crystal; space group; case; functional; strain normal to the (0001) plane [%]
Cd5SeTe4; No. 160; (0001) biaxial strain, ε = -2.4%; DFT-PBEsol; 2.075
ScBi2FeO6; No. 146; (0001) biaxial strain, ε = -2%; DFT-PBE; 1.497
CoNiIn; P3m1; +3% biaxial strain in the (0001) plane; DFT-PBEsol; -1.645
Cu2NiTi3S8; No. 166; (0001) biaxial strain, ε = +1.6%; DFT-PBE; -1.301
HfZr2N3; No. 164; (0001) biaxial strain, ε = -1%; DFT-PBEsol; 0.852
Ru5Co; No. 164; (0001) biaxial strain, ε = +1.5%; DFT-PBE; -0.831
CdZn4S4Se; R3m; +1.5% biaxial strain in the (0001) plane; DFT-PBEsol; -1.002
PdAu3Sn; No. 156; (0001) biaxial strain, ε = -1.5%; DFT (r2SCAN); 2.076